{"compound": "LiMgN", "space_group": "F-43m", "system": "(110) surface", "method": "the study of adsorption in HSE06 (starting from r2SCAN's structures)", "remark": "at this coverage", "adsorption energy of H by HSE06 [eV]": -1.08}
{"compound": "HfGeSi", "space_group": "Cmcm, #63", "system": "(0 1 0) slab", "method": "the study of adsorption in HSE06 (starting from r2SCAN's structures)", "adsorption energy of H by HSE06 [eV]": -0.06, "adsorption energy of OH by HSE06 [eV]": -0.09, "adsorption energy of H less that of OH by HSE06 [eV]": 0.02}
{"compound": "B1 zirconium(IV) carbide", "system": "(1 0 0) slab", "method": "the study of adsorption in HSE06 (starting from r2SCAN's structures)", "adsorption energy of H by HSE06 [eV]": -0.75, "adsorption energy of N by HSE06 [eV]": -0.17, "adsorption energy of H less that of N by HSE06 [eV]": -0.58}
{"compound": "Ba3Sn2O7 (barium tin oxide)", "space_group": "I4/mmm, #139", "system": "(0 0 1) slab", "method": "the study of adsorption in HSE06 (starting from r2SCAN's structures)", "remark": "at this coverage", "adsorption energy of H by HSE06 [eV]": 0.78}
{"compound": "orthorhombic perovskite barium metatitanate", "system": "(0 1 0) slab", "method": "the study of adsorption in HSE06 (starting from r2SCAN's structures)", "adsorption energy of H by HSE06 [eV]": 0.09}
{"compound": "CuInGeSe4", "space_group": "I-4, #82", "system": "(1 0 0) slab", "method": "the study of adsorption in HSE06 (starting from r2SCAN+rVV10's structures)", "adsorption energy of H by HSE06 [eV]": 0.55}
{"compound": "ZrP2 (zirconium diphosphide)", "space_group": "Pnma, #62", "system": "(2 1 0) slab", "method": "the study of adsorption in HSE06 (starting from r2SCAN's structures)", "adsorption energy of H by HSE06 [eV]": 0.04, "adsorption energy of OH by HSE06 [eV]": -1.18, "adsorption energy of H less that of OH by HSE06 [eV]": 1.22}
{"compound": "Mg3ZnO4 (magnesium zinc oxide)", "space_group": "I4/mmm, #139", "system": "(1 1 0) slab", "method": "the study of adsorption in HSE06 (starting from r2SCAN's structures)", "remark": "at this coverage", "adsorption energy of H by HSE06 [eV]": -0.60}
{"compound": "Zr3In intermetallic", "space_group": "Cmcm, #63", "system": "(0 1 0) slab", "method": "the study of adsorption in HSE06 (starting from r2SCAN's structures)", "adsorption energy of H by HSE06 [eV]": -0.59}
{"compound": "ZrP", "space_group": "Fm-3m", "system": "(100) surface", "method": "the study of adsorption in HSE06 (starting from r2SCAN's structures)", "adsorption energy of H by HSE06 [eV]": 0.42, "adsorption energy of CO by HSE06 [eV]": -0.73, "adsorption energy of H less that of CO by HSE06 [eV]": 1.15}
{"compound": "Hf5Ge4", "space_group": "Pnma", "system": "(101) surface", "method": "the study of adsorption in HSE06 (starting from r2SCAN's structures)", "adsorption energy of H by HSE06 [eV]": -1.29}
{"compound": "Ti2ON", "space_group": "I4_1/amd, #141", "system": "(1 0 0) slab", "method": "the study of adsorption in HSE06 (starting from r2SCAN's structures)", "adsorption energy of H by HSE06 [eV]": -0.27}